Calculated properties

- orthorhombic WIr₂ (space group Cmcm): MS2 DOS near E_F (about ±0.2 eV) 0.554 states/eV per atom
- GaAlB2N4 (space group Amm2): GGA-PBEsol isotropic aggregate V_P 10.70 km/s, v_t (polycrystal) 6.363 km/s, Θ_D (elastic) 1039 K
- tetragonal Cd₃SnTe₄ (space group I4̄2m): PET-OMat-S (machine-learned potential) enthalpy of formation -0.35 eV per atom
- rhombohedral NaLuS₂ (space group R3̄m): r²SCAN ε(0) 12.1